DFT results

LAK on r2SCAN geometries run on amorphous 4:2:3 indium-gallium-zinc oxide, O atom (bonded to 2 In and 2 Zn; 3.34 Å from the defect) at interstitial H (charge -1; as H on metal; nearest metals Zn at 1.8 Å, In at 1.9 Å, Zn at 3.0 Å, Zn at 3.1 Å and In at 3.2 Å) (remark: such values missed their lab check; a learned potential made the glass; usually not the lowest form at this charge) finished: NQCC C_Q for ¹⁷O = 1.67 MHz
r2SCAN meta-GGA run on amorphous 2:1:2 indium-gallium-zinc oxide, O atom (bonded to 2 In, 1 Ga and 1 Zn; 3.40 Å from the defect) at interstitial H (charge -1; as a hydroxyl; nearest metals Ga at 2.3 Å, In at 2.4 Å, Zn at 2.7 Å, In at 2.7 Å and Zn at 2.8 Å) (remark: such values missed their lab check; a learned potential made the glass; it may ionize in a larger cell; metals trap two of the electrons, and in HSE06 such forms are almost never as stable as charge +1; the sign means little, as η is near 1) finished: NQCC C_Q for ¹⁷O = -1.10 MHz, electric field gradient asymmetry parameter = 0.95
LAK on r2SCAN geometries run on amorphous In-Ga mixed oxide with a molar In-to-Ga ratio of 1:1, O atom (bonded to 4 In; 3.39 Å from the defect) at an O vacancy (charge +2; the missing O was bonded to 2 In and 1 Ga; nearest metals In at 2.1 Å, Ga at 2.5 Å, In at 2.6 Å, In at 3.2 Å and In at 3.3 Å) (remark: such values missed their lab check; a learned potential made the glass; includes a lasting rearrangement of the glass) finished: NQCC C_Q for ¹⁷O = 2.19 MHz
LAK on r2SCAN geometries run on amorphous 10:1:1 indium-gallium-zinc oxide, O atom (bonded to 3 In and 1 Zn; 3.93 Å from the defect) at an O vacancy (charge +2; the missing O was bonded to 4 In; nearest metals In at 2.2 Å, In at 2.5 Å, In at 2.6 Å, In at 2.6 Å and In at 3.7 Å) (remark: such values missed their lab check; a learned potential made the glass) finished: NQCC C_Q for ¹⁷O = 3.23 MHz